Within PBEsol, O₆ScSr₂Ta [No. 38] (+5.4% shear, axes [001] and [100]) (remark: doubtful: the cell may not be fully relaxed) is found to have an average electron effective mass of 0.42 m_0.
In2GeSiO7 [Cm] was studied in mBJ, where its average electron effective mass equals 0.39 m_0.
Within PBE, HfO₈SrTa₂ [No. 8] is found to have an average electron effective mass of 1.05 m_0.
ILaNaP [No. 123] was studied in PBEsol (remark: doubtful: the gap is so narrow that the bands may be inverted), where its average electron effective mass equals 0.15 m_0.